With r²SCAN, we obtain for the (110) surface plane of Ag-Zn compound Ag5Zn8 in I-43m (remark: on the AgZn side of (110), O next to Ag and Zn, H to Zn) a H2O dissociation barrier relative to the adsorbed molecule at the r2SCAN level of 0.95 eV, a r2SCAN activation energy for H2O dissociation from the gas phase of 0.67 eV, a r2SCAN energy of H2O fragments coadsorbed on neighboring sites of -0.06 eV and an energy of the H2O dissociation transition state with the r2SCAN functional of 0.67 eV.

Calculations on the (0001) surface plane of Mo-Ir compound MoIr3 in P63/mmc with r²SCAN (remark: on (0001), O next to Mo, H to Ir and Mo) yield a H2O dissociation barrier relative to the adsorbed molecule at the r2SCAN level of 0.71 eV and an energy of the H2O dissociation transition state with the r2SCAN functional of -0.102 eV.

With r²SCAN, we obtain for the (121) surface plane of vysotskite (PdS) (remark: on (121), O next to Pd, H to S) a H2O dissociation barrier relative to the adsorbed molecule at the r2SCAN level of 0.96 eV, a r2SCAN energy of H2O fragments coadsorbed on neighboring sites of -0.37 eV and an energy of the H2O dissociation transition state with the r2SCAN functional of -0.009 eV.

Calculations on the (112) surface of Pt5SnSi in P4/mmm with r²SCAN (remark: on (112), O next to Si, H to Pt) yield a H2O dissociation barrier relative to the adsorbed molecule at the r2SCAN level of 0.50 eV, a r2SCAN activation energy for H2O dissociation from the gas phase of 0.12 eV, a r2SCAN energy of H2O fragments coadsorbed on neighboring sites of -0.79 eV and an energy of the H2O dissociation transition state with the r2SCAN functional of 0.123 eV.

Calculations on the (001) surface of ZrGeSb in P4/nmm with r²SCAN (remark: on (001), O next to Zr, H to Sb) yield a H2O dissociation barrier relative to the adsorbed molecule at the r2SCAN level of 1.09 eV, a r2SCAN activation energy for H2O dissociation from the gas phase of 0.85 eV, a r2SCAN energy of H2O fragments coadsorbed on neighboring sites of 0.28 eV and an energy of the H2O dissociation transition state with the r2SCAN functional of 0.85 eV.

With r²SCAN, we obtain for the (001) surface plane of stannite-type Cu2HgSnTe4 (remark: on (001), O next to Cu, H to Te) a H2O dissociation barrier relative to the adsorbed molecule at the r2SCAN level of 1.70 eV, a r2SCAN activation energy for H2O dissociation from the gas phase of 1.34 eV, a r2SCAN energy of H2O fragments coadsorbed on neighboring sites of 1.34 eV and an energy of the H2O dissociation transition state with the r2SCAN functional of 1.337 eV.

Calculations on the (112) surface plane of tantalum niobium boride (TaNb2B4) in Immm with r²SCAN (remark: on (112), O next to Nb, H to B and Nb) yield a H2O dissociation barrier relative to the adsorbed molecule at the r2SCAN level of 0.50 eV, an energy of the H2O dissociation transition state with the r2SCAN functional of -0.445 eV and a r2SCAN energy of H2O fragments coadsorbed on neighboring sites of -1.82 eV.

Calculations on the (001) surface of ZrSnTe in P4/nmm with r²SCAN (remark: on (001), O next to Zr, H to Te) yield a H2O dissociation barrier relative to the adsorbed molecule at the r2SCAN level of 1.41 eV, a r2SCAN activation energy for H2O dissociation from the gas phase of 0.79 eV, a r2SCAN energy of H2O fragments coadsorbed on neighboring sites of 0.49 eV and an energy of the H2O dissociation transition state with the r2SCAN functional of 0.791 eV.

Calculations on the (011) surface of Pr5CoSb2 in Pnma with r²SCAN (remark: on (011), O next to Pr, H to Co and Pr) yield a H2O dissociation barrier relative to the adsorbed molecule at the r2SCAN level of 0.07 eV, a r2SCAN energy of H2O fragments coadsorbed on neighboring sites of -2.70 eV and an energy of the H2O dissociation transition state with the r2SCAN functional of -0.78 eV.

With r²SCAN, we obtain for the (10-11) surface of HfZr in P-6m2 (remark: on the Hf side of (10−11), O nearest to Hf and Zr, H to Zr) a H2O dissociation barrier relative to the adsorbed molecule at the r2SCAN level of 0.15 eV and an energy of the H2O dissociation transition state with the r2SCAN functional of -0.837 eV.

With r²SCAN, we obtain for the (201) surface plane of cerium nickel ruthenium boride (CeNiRu2B2) in Cmmm (remark: on (201), O next to Ce and Ru, H to Ru) a H2O dissociation barrier relative to the adsorbed molecule at the r2SCAN level of 0.28 eV and an energy of the H2O dissociation transition state with the r2SCAN functional of -0.604 eV.

Calculations on the (001) surface plane of nickel tin silicide (Ni4Sn3Si) in P21/m with r²SCAN (remark: on (001), nearest to Sn) yield a H2O dissociation barrier relative to the adsorbed molecule at the r2SCAN level of 1.20 eV, a r2SCAN activation energy for H2O dissociation from the gas phase of 0.76 eV, a r2SCAN energy of H2O fragments coadsorbed on neighboring sites of -0.09 eV and an energy of the H2O dissociation transition state with the r2SCAN functional of 0.755 eV.

With r²SCAN, we obtain for the (110) surface of Nb in Im-3m (remark: on (110)) a H2O dissociation barrier relative to the adsorbed molecule at the r2SCAN level of 0.12 eV, an energy of the H2O dissociation transition state with the r2SCAN functional of -0.479 eV and a r2SCAN energy of H2O fragments coadsorbed on neighboring sites of -3.09 eV.

With r²SCAN, we obtain for the (110) surface of Nb3Mo in Fm-3m (remark: on (110), next to Nb) a H2O dissociation barrier relative to the adsorbed molecule at the r2SCAN level of 0.22 eV, a r2SCAN energy of H2O fragments coadsorbed on neighboring sites of -2.23 eV and an energy of the H2O dissociation transition state with the r2SCAN functional of -0.464 eV.

Calculations on the (121) surface plane of orthorhombic LuGaO3 with r²SCAN (remark: on (121), O next to Ga and Lu, H to Lu and O) yield a H2O dissociation barrier relative to the adsorbed molecule at the r2SCAN level of 0.02 eV and an energy of the H2O dissociation transition state with the r2SCAN functional of -1.09 eV.

With r²SCAN, we obtain for the (0001) surface plane of Tm-Fe-Al compound TmFe2Al in P63/mmc (remark: on (0001), O next to Tm, H to Fe and Tm) a H2O dissociation barrier relative to the adsorbed molecule at the r2SCAN level of 0.28 eV and an energy of the H2O dissociation transition state with the r2SCAN functional of -0.73 eV.

Calculations on the (010) surface of La3Sn4 in Cmcm with r²SCAN (remark: on (010), nearest to La and Sn) yield a H2O dissociation barrier relative to the adsorbed molecule at the r2SCAN level of 0.42 eV, a r2SCAN energy of H2O fragments coadsorbed on neighboring sites of -1.29 eV and an energy of the H2O dissociation transition state with the r2SCAN functional of -0.473 eV.

With r²SCAN, we obtain for the (111) surface plane of Fe-Ir compound Fe3Ir13 in Amm2 (remark: on the FeIr3 side of (111), O next to Fe, H to Ir) a H2O dissociation barrier relative to the adsorbed molecule at the r2SCAN level of 0.73 eV, a r2SCAN activation energy for H2O dissociation from the gas phase of 0.11 eV and an energy of the H2O dissociation transition state with the r2SCAN functional of 0.112 eV.

Calculations on the (111) surface plane of palladium telluride (Pd7Te) in Fm-3m with r²SCAN (remark: on the Pd side of (111), next to Pd) yield a H2O dissociation barrier relative to the adsorbed molecule at the r2SCAN level of 1.12 eV, a r2SCAN activation energy for H2O dissociation from the gas phase of 0.69 eV, a r2SCAN energy of H2O fragments coadsorbed on neighboring sites of -0.15 eV and an energy of the H2O dissociation transition state with the r2SCAN functional of 0.689 eV.

Calculations on the (100) surface plane of zirconium iron germanide (Zr4Fe4Ge7) in I4/mmm with r²SCAN (remark: on the Ge side of (100), O next to Zr, H to Fe and Zr) yield a H2O dissociation barrier relative to the adsorbed molecule at the r2SCAN level of 0.32 eV and a r2SCAN energy of H2O fragments coadsorbed on neighboring sites of -2.44 eV.

With r²SCAN, we obtain for the (100) surface of La3Pt4In7 in C2/m (remark: on (100), O next to La, H to La and Pt) a H2O dissociation barrier relative to the adsorbed molecule at the r2SCAN level of 0.14 eV, an energy of the H2O dissociation transition state with the r2SCAN functional of -0.686 eV and a r2SCAN energy of H2O fragments coadsorbed on neighboring sites of -1.83 eV.

With r²SCAN, we obtain for the (111) surface plane of Sc-Tl compound ScTl3 in Pm-3m (remark: on (111), O next to Sc, H to Sc and Tl) a H2O dissociation barrier relative to the adsorbed molecule at the r2SCAN level of 0.83 eV and an energy of the H2O dissociation transition state with the r2SCAN functional of -0.014 eV.

With r²SCAN, we obtain for the (110) surface plane of B2 MnNi in Pm-3m (remark: on (110), nearest to Mn and Ni) a H2O dissociation barrier relative to the adsorbed molecule at the r2SCAN level of 0.53 eV, a r2SCAN activation energy for H2O dissociation from the gas phase of 0.02 eV, a r2SCAN energy of H2O fragments coadsorbed on neighboring sites of -1.49 eV and an energy of the H2O dissociation transition state with the r2SCAN functional of 0.023 eV.

Calculations on the (11-21) surface plane of palladium silicide (Pd2Si) in P-62m with r²SCAN (remark: on the first side of (11−21), O next to Si, H to Pd) yield a H2O dissociation barrier relative to the adsorbed molecule at the r2SCAN level of 0.59 eV, a r2SCAN activation energy for H2O dissociation from the gas phase of 0.20 eV, a r2SCAN energy of H2O fragments coadsorbed on neighboring sites of -1.07 eV and an energy of the H2O dissociation transition state with the r2SCAN functional of 0.201 eV.

With r²SCAN, we obtain for the (100) surface of LaNi4Pt in F-43m (remark: on (100), O next to La, H to La and Ni) a H2O dissociation barrier relative to the adsorbed molecule at the r2SCAN level of 0.22 eV and an energy of the H2O dissociation transition state with the r2SCAN functional of -0.766 eV.

With r²SCAN, we obtain for the (103) surface plane of scandium nickel silicide (ScNi2Si2) in I4/mmm (remark: on (103), O next to Sc, H to Sc and Si) a H2O dissociation barrier relative to the adsorbed molecule at the r2SCAN level of 0.65 eV, a r2SCAN energy of H2O fragments coadsorbed on neighboring sites of -1.12 eV and an energy of the H2O dissociation transition state with the r2SCAN functional of -0.143 eV.

Calculations on the (110) surface of NiBe3 in I4/mmm with r²SCAN (remark: on (110), O next to Be, H to Ni) yield a H2O dissociation barrier relative to the adsorbed molecule at the r2SCAN level of 0.52 eV and an energy of the H2O dissociation transition state with the r2SCAN functional of -0.22 eV.

With r²SCAN, we obtain for the (310) surface plane of manganese scandium selenide (MnSc2Se4) in Fd-3m (remark: on (310), O next to Sc, H to Sc and Se) a H2O dissociation barrier relative to the adsorbed molecule at the r2SCAN level of 0.50 eV and an energy of the H2O dissociation transition state with the r2SCAN functional of -0.774 eV.

With r²SCAN, we obtain for the (110) surface of Ta3Re in Fm-3m (remark: on (110), next to Ta) a H2O dissociation barrier relative to the adsorbed molecule at the r2SCAN level of 0.32 eV, an energy of the H2O dissociation transition state with the r2SCAN functional of -0.542 eV and a r2SCAN energy of H2O fragments coadsorbed on neighboring sites of -2.44 eV.

With r²SCAN, we obtain for the (010) surface plane of Hf5Ge2Si2 in Pnma (remark: on (010), O next to Hf, H to Ge and Hf) a H2O dissociation barrier relative to the adsorbed molecule at the r2SCAN level of 0.29 eV, an energy of the H2O dissociation transition state with the r2SCAN functional of -0.905 eV and a r2SCAN energy of H2O fragments coadsorbed on neighboring sites of -2.24 eV.

Calculations on the (112) surface of BaZnInPb2 in I4mm with r²SCAN (remark: on the In side of (112), O next to Ba, H to Ba and In) yield a H2O dissociation barrier relative to the adsorbed molecule at the r2SCAN level of 1.14 eV, a r2SCAN activation energy for H2O dissociation from the gas phase of 0.48 eV and an energy of the H2O dissociation transition state with the r2SCAN functional of 0.478 eV.

With r²SCAN, we obtain for the (131) surface plane of lanthanum nickel silicide (LaNi2Si) in Cmcm (remark: on (131), O next to La, H to La and Ni) a H2O dissociation barrier relative to the adsorbed molecule at the r2SCAN level of 0.19 eV and an energy of the H2O dissociation transition state with the r2SCAN functional of -0.661 eV.